DFT results

Within LDA, a periodic (110) heterostructure of alternating B1-phase MgO and BeO layers (7 and 1 cation planes in turn, stress-free, space group Pm, pseudocubic axes a ≤ b) (remark: the same calculation in r2SCAN+rVV10 missed its lab check) is found to have a soft-mode frequency along a of 419 cm-1, a soft-mode frequency along b of 419 cm-1, a soft-mode frequency along c of 407 cm-1, a soft-mode share of the ionic permittivity along a of 0.22, a soft-mode share of the ionic permittivity along b of 0.22 and a soft-mode share of the ionic permittivity along c of 0.61.
Within LDA, rutile TiO2 with 1 Al for Ti and 1 interstitial H in 8 formula units (lowest arrangement found, (001) film at -2% biaxial strain, space group P1, the ideal rutile cell's axes a ≤ b) (remark: the same calculation in r2SCAN+rVV10 missed its lab check; r2SCAN+rVV10 missed a lab check of how strain shifts anatase's soft mode; undoped rutile TiO2 comes out much too soft) is found to have a soft-mode frequency along a of 62 cm-1, a soft-mode frequency along b of 62 cm-1, a soft-mode frequency along c of 121 cm-1, a soft-mode share of the ionic permittivity along a of 0.14, a soft-mode share of the ionic permittivity along b of 0.17 and a soft-mode share of the ionic permittivity along c of 0.34.
Within r2SCAN+rVV10, MgO in the rock-salt structure with Be occupying 1 of the 16 Mg sites in the cell ((111) film clamped to the lattice of TiN, space group Cm, pseudocubic axes a ≤ b ≤ c) (remark: this method missed its lab check; r2SCAN+rVV10 missed a lab check of how strain shifts anatase's soft mode) is found to have a soft-mode frequency along a of 377 cm-1, a soft-mode frequency along b of 377 cm-1, a soft-mode frequency along c of 377 cm-1, a soft-mode share of the ionic permittivity along a of 0.17, a soft-mode share of the ionic permittivity along b of 0.16 and a soft-mode share of the ionic permittivity along c of 0.16.
Within r2SCAN+rVV10, perovskite-type SrTiO3 in which lanthanum replaces 3 of the strontium atoms and aluminum replaces 3 of the titanium atoms in 8 formula units (one quasi-random cell, stress-free, space group P1, pseudocubic axes a ≤ b ≤ c) (remark: this method missed its lab check; omits the quantum motion that keeps real SrTiO3 non-polar) is found to have a soft-mode frequency along a of 103 cm-1, a soft-mode frequency along b of 112 cm-1, a soft-mode frequency along c of 170 cm-1, a soft-mode share of the ionic permittivity along a of 0.16, a soft-mode share of the ionic permittivity along b of 0.32 and a soft-mode share of the ionic permittivity along c of 0.29.
Within GGA-PBEsol, rutile-type TiO2 with 2 substitutional Y on the Ti sublattice and 1 vacancy on the O sublattice per 8-formula-unit cell (lowest arrangement found, (110) film clamped to the lattice of IrO2, space group Cm, the ideal rutile cell's axes a ≤ b) (remark: the same calculation in r2SCAN+rVV10 missed its lab check; the rutile cell is partly reconstructed; functionals disagree on how polar it is; for one orientation of the dopants; the cell is polar, so this may be a frozen ferroelectric's response; r2SCAN+rVV10 missed a lab check of how strain shifts anatase's soft mode; undoped rutile TiO2 comes out much too soft) is found to have a soft-mode frequency along a of 133 cm-1, a soft-mode frequency along b of 125 cm-1, a soft-mode frequency along c of 53 cm-1, a soft-mode share of the ionic permittivity along a of 0.20, a soft-mode share of the ionic permittivity along b of 0.11 and a soft-mode share of the ionic permittivity along c of 0.63.
Within r2SCAN+rVV10, rutile TiO2 with 1 Ti replaced by Al and 1 O by F in a supercell of 16 formula units (lowest arrangement found, stress-free, space group Cm, the ideal rutile cell's axes a ≤ b) (remark: this method missed its lab check; the cell is polar, so this may be a frozen ferroelectric's response; undoped rutile TiO2 comes out much too soft) is found to have a soft-mode frequency along a of 73 cm-1, a soft-mode frequency along b of 73 cm-1, a soft-mode frequency along c of 70 cm-1, a soft-mode share of the ionic permittivity along a of 0.21, a soft-mode share of the ionic permittivity along b of 0.21 and a soft-mode share of the ionic permittivity along c of 0.39.
Within r2SCAN+rVV10, the 8-formula-unit anatase TiO2 cell containing 2 In_Ti and 2 Cl_O (lowest arrangement found, stress-free, space group Cm, the ideal anatase cell's axes a ≤ b) (remark: this method missed its lab check; the anatase cell is probably only metastable) is found to have a soft-mode frequency along a of 278 cm-1, a soft-mode frequency along b of 64 cm-1, a soft-mode frequency along c of 321 cm-1, a soft-mode share of the ionic permittivity along a of 0.29, a soft-mode share of the ionic permittivity along b of 0.21 and a soft-mode share of the ionic permittivity along c of 0.10.
TiO2 in its rutile form ((101) film at +3% biaxial strain, space group P1, the ideal rutile cell's axes) was studied in GGA-PBEsol (remark: the same calculation in r2SCAN+rVV10 missed its lab check; r2SCAN+rVV10 missed a lab check of how strain shifts anatase's soft mode; undoped rutile TiO2 comes out much too soft), where its soft-mode frequency along a equals 96 cm-1, its soft-mode frequency along b equals 87 cm-1, its soft-mode frequency along c equals 96 cm-1, its soft-mode share of the ionic permittivity along a equals 0.56, its soft-mode share of the ionic permittivity along b equals 0.14 and its soft-mode share of the ionic permittivity along c equals 0.56.
Ruddlesden-Popper Sr2ZrO4 (stress-free, space group P42/ncm, the ideal Ruddlesden-Popper cell's axes a ≤ b) was studied in GGA-PBEsol (remark: the same calculation in r2SCAN+rVV10 missed its lab check), where its soft-mode frequency along a equals 136 cm-1, its soft-mode frequency along b equals 136 cm-1, its soft-mode frequency along c equals 168 cm-1, its soft-mode share of the ionic permittivity along a equals 0.25, its soft-mode share of the ionic permittivity along b equals 0.25 and its soft-mode share of the ionic permittivity along c equals 0.33.
B1 MgO ((111) film at +2% biaxial strain, space group R-3m, pseudocubic axes a ≤ b ≤ c) was studied in r2SCAN+rVV10 (remark: this method missed its lab check; r2SCAN+rVV10 missed a lab check of how strain shifts anatase's soft mode), where its soft-mode frequency along a equals 379 cm-1, its soft-mode frequency along b equals 379 cm-1, its soft-mode frequency along c equals 379 cm-1, its soft-mode share of the ionic permittivity along a equals 0.33, its soft-mode share of the ionic permittivity along b equals 0.33 and its soft-mode share of the ionic permittivity along c equals 0.33.
Within LDA, perovskite-type SrTiO3 in which yttrium replaces 3 of the strontium atoms and aluminum replaces 3 of the titanium atoms in 8 formula units (one quasi-random cell, stress-free, space group P1, pseudocubic axes a ≤ b ≤ c) (remark: the same calculation in r2SCAN+rVV10 missed its lab check; the cell is polar, so this may be a frozen ferroelectric's response; omits the quantum motion that keeps real SrTiO3 non-polar) is found to have a soft-mode frequency along a of 97 cm-1, a soft-mode frequency along b of 57 cm-1, a soft-mode frequency along c of 207 cm-1, a soft-mode share of the ionic permittivity along a of 0.15, a soft-mode share of the ionic permittivity along b of 0.30 and a soft-mode share of the ionic permittivity along c of 0.14.
Within GGA-PBEsol, Si-doped anatase TiO2 (1 Si replacing Ti per 8 f.u.) ((101) film at -2% biaxial strain, space group Cm, the ideal anatase cell's axes) (remark: the same calculation in r2SCAN+rVV10 missed its lab check; r2SCAN+rVV10 missed a lab check of how strain shifts anatase's soft mode) is found to have a soft-mode frequency along a of 255 cm-1, a soft-mode frequency along b of 278 cm-1, a soft-mode frequency along c of 368 cm-1, a soft-mode share of the ionic permittivity along a of 0.18, a soft-mode share of the ionic permittivity along b of 0.25 and a soft-mode share of the ionic permittivity along c of 0.38.
Sn-substituted perovskite BaTiO3 (1 Sn on Ti sites per 8 formula units) (stress-free, space group R3m, pseudocubic axes a ≤ b ≤ c) was studied in LDA (remark: the same calculation in r2SCAN+rVV10 missed its lab check; the cell is polar, so this may be a frozen ferroelectric's response), where its soft-mode frequency along a equals 147 cm-1, its soft-mode frequency along b equals 147 cm-1, its soft-mode frequency along c equals 147 cm-1, its soft-mode share of the ionic permittivity along a equals 0.22, its soft-mode share of the ionic permittivity along b equals 0.22 and its soft-mode share of the ionic permittivity along c equals 0.22.
Within GGA-PBEsol, an anatase cell of 8 TiO2 units in which zinc replaces 2 of the titanium atoms and 2 oxygen atoms are missing (lowest arrangement found, stress-free, space group P21, the ideal anatase cell's axes a ≤ b) (remark: the same calculation in r2SCAN+rVV10 missed its lab check; the anatase cell is probably only metastable; the anatase cell is partly reconstructed) is found to have a soft-mode frequency along a of 427 cm-1, a soft-mode frequency along b of 95 cm-1, a soft-mode frequency along c of 231 cm-1, a soft-mode share of the ionic permittivity along a of 0.14, a soft-mode share of the ionic permittivity along b of 0.25 and a soft-mode share of the ionic permittivity along c of 0.13.
Si-substituted perovskite SrTiO3 (1 Si on Ti sites per 4 formula units) (stress-free, space group P4/m, pseudocubic axes a ≤ b ≤ c) was studied in GGA-PBEsol (remark: the same calculation in r2SCAN+rVV10 missed its lab check; omits the quantum motion that keeps real SrTiO3 non-polar), where its soft-mode frequency along a equals 99 cm-1, its soft-mode frequency along b equals 99 cm-1, its soft-mode frequency along c equals 152 cm-1, its soft-mode share of the ionic permittivity along a equals 0.47, its soft-mode share of the ionic permittivity along b equals 0.47 and its soft-mode share of the ionic permittivity along c equals 0.77.
Ca-substituted perovskite SrZrO3 (4 Ca on Sr sites per 8 formula units) (one quasi-random cell, stress-free, space group Pm, pseudocubic axes a ≤ b ≤ c) was studied in r2SCAN+rVV10 (remark: this method missed its lab check; the perovskite cell's tilts and polarity may come from its cation order; the cell is polar, so this may be a frozen ferroelectric's response), where its soft-mode frequency along a equals 103 cm-1, its soft-mode frequency along b equals 165 cm-1, its soft-mode frequency along c equals 178 cm-1, its soft-mode share of the ionic permittivity along a equals 0.12, its soft-mode share of the ionic permittivity along b equals 0.15 and its soft-mode share of the ionic permittivity along c equals 0.12.